Formula, Space group, Case, Method, Result
NaCa3Mn4HSi8O23, #1, neutral Si vacancy defect, r²SCAN+U, change in total supercell magnetisation on introducing a vacancy 0.00 μB
CaCoNiSi2, #119, -, r²SCAN with the RPA's correction, mean energy of a vacancy set including the random-phase approximation correction 2.04 eV
Ti2TaC2N, #164, -, r2SCAN meta-GGA, enthalpy of formation -1.24 eV per atom
MgWO4·H2O, P21/c, -, r2SCAN meta-GGA, enthalpy of formation -2.09 eV per atom